* Al3InP4 [P-43m], La replacing In (La_In), ordered alloy: DD-RSH-CAM highest stable charge 1 e, lowest stable charge 0.00 e
* Zn diffusion along the coincidence interface between Ru (0001) and the Ti-terminated (111) face of TiN, 16:13 heterointerface supercell, azimuthal angle 13.9°, misfit strain of 0.3% and 0.3% accommodated in TiN: r2SCAN meta-GGA (remark: this method missed its lab check; an idealized interface) migration barrier of the pair of substitutional Zn and a vacancy on Ru sites (along [2-1-10]) 2.11 eV, migration barrier of the pair of substitutional Zn and a vacancy on Ru sites (along [01-10]) 2.11 eV
* anatase titania [I4_1/amd], Al replacing Ti next to F replacing O (Al_Ti–F_O), charge +1, spin 1/2, about C1 symmetry, nucleus: F with 1 Al at 1.90 Å and 2 Ti at 2.12 to 2.29 Å, part of the defect, 2.6 Å from the atom with the most spin: r²SCAN on HSE06 geometries (remark: a lower, rearranged state exists) net spin on the atom (in its Voronoi cell) 0.012 electrons
* hydroxylated monoclinic-phase ZrO2(-111) at 4.5 bridging OH per nm², reaction O-H* + Zr(OMe)4 → O-Zr(OMe)3* + MeOH (first ligand exchange), 1.33 nm² supercell: transition-state theory on r²SCAN+rVV10 (remark: this method missed its lab check on barriers; the products lie above the transition state) log10 of the rate constant of crossing the barrier in s⁻¹ (from the adsorbed state, 100 °C) 3.5, log10 of the rate constant of crossing the barrier in s⁻¹ (from the adsorbed state, 200 °C) 5.3, log10 of the rate constant of crossing the barrier in s⁻¹ (from the adsorbed state, 300 °C) 6.4, log10 of the rate constant of crossing the barrier in s⁻¹ (from the adsorbed state, 400 °C) 7.2
* SiHI(ads) → SiH(ads) + I(ads) on CoSi2(110) with mixed Co/Si termination: optB88-vdW//rev-vdW-DF2 (remark: the same calculation in rev-vdW-DF2 missed its lab check) activation barrier from the adsorbed reactant 0.15 eV
* bixbyite indium(III) oxide, N interstitial (N_i), charge +2, spin 1/2, about C1 symmetry, nucleus: In with 6 O at 2.10 to 2.27 Å, 2.85 Å from the atom with the most spin: DD-PBE0 on HSE06 geometries (remark: the isotropic part lacks core polarization) isotropic ¹¹⁵In hyperfine coupling a 66.3 MHz, axial ¹¹⁵In hyperfine coupling b (A∥ = a + 2b) 2.70 MHz
* α-quartz silicon dioxide, Si monovacancy next to a H interstitial (V_Si–H_i), minimum-energy configuration at every charge state: HSE06 hybrid DFT (remark: depends on the cell's size; not checked against measurements) change in formation energy at a hydrostatic volume change of -1.5% (charge -1, Fermi level at the valence band top) -143 meV, change in formation energy at a hydrostatic volume change of +1.5% (charge -1, Fermi level at the valence band top) 159 meV, change in formation energy at -2% biaxial strain in the (001) plane (charge -1, Fermi level at the valence band top) -181 meV, change in formation energy at +2% biaxial strain in the (001) plane (charge -1, Fermi level at the valence band top) 305 meV, change in formation energy at -1% strain under uniaxial stress along [100] in the most favourable orientation (charge -1, Fermi level at the valence band top) -84 meV, change in formation energy at +1% strain under uniaxial stress along [100] in the most favourable orientation (charge -1, Fermi level at the valence band top) -12 meV
* N-substituted t-phase HfO2 (space group P42/nmc), 3.12% of anion sites N, 1.56% of O sites vacant for charge compensation, in its most stable orientation for a coherent match to the (001) plane of the polar polymorph under -2% biaxial strain, Hf32O61N2 supercell: DFT-LDA (remark: not checked against measurements; the tetragonal cell is distorted, and is tetragonal only on average) calculated band gap (counting any defect levels) 3.66 eV
* the reaction Ni(PF3)4(g) + 1/2 [AlI3]2(g) + 3/2 H2(g) → NiAl(s) + 4 PF3(g) + 3 HI(g): rev-vdW-DF2 (remark: this method missed its lab check, putting depositions too far uphill) reaction free energy with each gas at 1 bar (200 °C) 0.43 eV, reaction free energy with each gas at 1 bar (300 °C) -0.20 eV, reaction free energy with each gas at 1 bar (400 °C) -0.82 eV
* polar Pca2₁ phase of ZrO2 with 6.25 cat.% Al and Cl on 3.12% of anion sites, σ = 0, single SQS configuration, Zr30Al2O62Cl2: r²SCAN+rVV10 mean static permittivity (at fixed strain) 26.2, static permittivity along the long axis a (at fixed strain) 20.0, static permittivity along b (at fixed strain) 27.8, static permittivity along the polar axis c (at fixed strain) 30.8
* amorphous In-Ga-Zn-O (In:Ga:Zn = 2:1:3), In atom (bonded to 5 O; 3.55 Å from the defect) at an O vacancy holding one H (charge -1; as H on metal; the missing O was bonded to 1 In and 3 Zn; nearest metals Zn at 2.0 Å, Zn at 2.2 Å, In at 2.2 Å, Zn at 2.4 Å and Zn at 3.2 Å): r2SCAN meta-GGA (remark: such values missed their lab check, which had only other elements; a learned potential made the glass; it may ionize in a larger cell; metals trap two of the electrons, and in HSE06 such forms are almost never as stable as charge +1) quadrupole coupling C_Q of ¹¹⁵In 141 MHz, field-gradient asymmetry η 0.84
* clean tantalum-terminated θ-TaN(0001) surface, etch step CH3F(g) → CH3 (on 3 Ta) + F (on 3 Ta) (CH3F breaking its C-F bond), 0.89 nm² surface cell: transition-state theory on r²SCAN+rVV10 (remark: not checked against measurements; a structure isn't fully relaxed; the surface is metastable, as it has a lower form) log10 of the rate constant of crossing the barrier in s⁻¹ (from the adsorbed state, 25 °C) 6.6, log10 of the rate constant of crossing the barrier in s⁻¹ (from the adsorbed state, 250 °C) 9.6, log10 of the rate constant of crossing the barrier in s⁻¹ (from the adsorbed state, 600 °C) 11.2
* Ge(100)-p(2×2) with tilted dimers and no adsorbates, reaction H2S → SH* + H* (dissociative adsorption), 1.28 nm² surface cell: transition-state theory on HSE06-D3(BJ)//r²SCAN+rVV10 (remark: r2SCAN+rVV10 missed its lab check on barriers) log10 of the rate constant of crossing the barrier in s⁻¹ (from the adsorbed state, 100 °C) 8.9, log10 of the rate constant of crossing the barrier in s⁻¹ (from the adsorbed state, 200 °C) 9.5, log10 of the rate constant of crossing the barrier in s⁻¹ (from the adsorbed state, 300 °C) 9.9, log10 of the rate constant of crossing the barrier in s⁻¹ (from the adsorbed state, 400 °C) 10.2
* bare Ni(100), etch step SF6(g) → 2 F (each on 2 Ni) + SF4 (on 2 Ni), where the SF4 is held only through its F, with no bond from its S to the surface (SF6 breaking its S-F bond), 0.96 nm² cell: rev-vdW-DF2//r²SCAN+rVV10 (remark: not checked against measurements) adsorption energy before reaction (negative if bound) -0.18 eV, reaction energy (from the separated reactants to the product) -2.60 eV
* polar Pca2₁ phase of HfO2 with 3.12 cat.% Si and 3.12 cat.% Ce, no applied stress, Hf30SiCeO64 quasirandom supercell (one configuration), homogeneous reversal via polar-spacer layer interchange: DFT (PBEsol) (remark: not checked against measurements; another path to the same state is lower) switching barrier 63.1 meV per formula unit
* GaAs (gallium(III) arsenide), C replacing As next to an As monovacancy (C_As–V_As), charge -1, spin 1/2, about C1 symmetry, nucleus: Ga with 3 As at 2.50 to 2.61 Å and 1 Ga at 2.84 Å, 3.56 Å from the atom with the most spin: HSE06 hybrid DFT (remark: this charge is never the stable one; the isotropic part lacks core polarization) principal ⁶⁹Ga hyperfine value (smallest in size) 264 MHz, principal ⁶⁹Ga hyperfine value (middle in size) 271 MHz, principal ⁶⁹Ga hyperfine value (largest in size) 295 MHz
* BH3 on the (321) surface of molybdenum precovered with 6.3 iodine atoms per nm², surface cell area 1.11 nm²: r²SCAN+rVV10//rev-vdW-DF2 (remark: the same calculation in rev-vdW-DF2 missed its lab check on clean surfaces) adsorption energy (negative if bound) -2.45 eV, change in adsorption energy from the clean surface (positive if weaker) 0.67 eV
* hydroxylated monoclinic HfO2(-111), with 2.3 terminal OH and 2.3 bridging OH per nm², C atom (bonded to 3 H and C; one of 6 alike) of intact adsorbed Mo(NtBu)2(NMe2)2, coverage 0.57 per nm²: r²SCAN+rVV10 bond length C-H 1.09 Å, bond length C-C 1.53 Å, height above the adsorbate-free surface's top heavy atom 3.9 Å
* H-covered Si(110) with one adatom bound to each topmost Si, etch step (*Si)(*SiH)2Si• + IF5(g) → (*Si)(*SiH)2SiF + IF4(g) (the dangling bond taking F from IF5), 1.25 nm² surface cell: r²SCAN+rVV10 (remark: not checked against measurements; a state is metallic, and so sensitive to the k-mesh) reaction energy (from the separated reactants to the adsorbed products, before desorption) -2.21 eV, desorption energy of the gaseous product 0.52 eV
* amorphous indium zinc oxide with an atomic In:Zn ratio of 1:2, O atom (bonded to 4 Zn at 1.93 to 2.00 Å), quenched sample no. 3, free of defects: HSE06 on r²SCAN geometries (remark: such values missed their lab check; a learned potential made the glass; the sign means little, as η is near 1) quadrupole coupling C_Q of ¹⁷O 2.06 MHz
* hydroxylated α-Al2O3(0001) surface with 15.3 bridging OH groups per nm², band of the torsion of CH3 bonded to Si (mixed with the skeletal bend at OH bonded to two Al; skeletal bend at Al bonded to six O; 4 modes per cell) at the reacting site before the step O-SiMe3* + Al2Me6 → O-Al2Me5* + SiMe4 (earlier: SiMe3(NMe2) binds at O-H and loses NMe2 as HNMe2), cell area 1.4 nm²: r²SCAN+rVV10 (remark: less sure, as it couples to atoms that were held) share of the named motion in the band 47 %
* gas-phase dissociative electron attachment e⁻ + SiMe3(hfac) → SiMe3⁻ + hfac, hfac: hexafluoroacetylacetonato: ωB97M-V//ωB97X-D3(BJ) (remark: not checked against measurements) thermochemical threshold energy at 0 K 3.79 eV
* the gas-phase dissociation Cr(OAc)3⁺ → Cr(OAc)2 + OAc⁺ (rearranged): ωB97M-V//ωB97X-D3(BJ) (remark: not checked against measurements) dissociation energy at 0 K 2.24 eV
* reaction Cu(P(CH3)3)(acac)* → Cu(P(CH3)3)* + acac* on Al-terminated θ-CuAl2(001) precovered with 21.9 Cu per nm², 1.83 nm² cell, acac: acetylacetonate: harmonic transition-state theory on RPBE//rev-vdW-DF2 (remark: the surface itself rearranges; a bond is so stretched that an adsorbate may be little more than its pieces; the layer rearranges into a lower form than its reference; an adsorbed state may be short-lived; it may split as it lands; the saddle has no imaginary mode on a rigid slab; counts from the reactant's rearranged layer; the layer is metastable; may be too fast, as any rise to the separated fragments isn't counted) log10 of the forward rate constant in s⁻¹ (200 °C) 8.0, log10 of the forward rate constant in s⁻¹ (300 °C) 8.8, log10 of the forward rate constant in s⁻¹ (400 °C) 9.3